First-principles data

| crystal | method | remark | thermodynamic threshold (T = 0 K) [eV] |
|---|---|---|---|
| gas-phase dissociative attachment (e + Nb(NH<sub>2</sub>)<sub>4</sub> → NH<sub>2</sub> + Nb(NH<sub>2</sub>)<sub>3</sub>⁻) | PBE0-D3(BJ)//ωB97X-D3(BJ) | not checked against measurements; a ground state's spin is unsure | 3.70 |